Ba3 Ga2 Pd3 Si1 Zn3 in Cm | r2SCAN+SOC (remark: doubtful: it includes the strain energy of another functional's geometry) | BaPdZnGa–BaPdZnSi mixing energy (R3m endmembers as reference) 3.880 meV atom⁻¹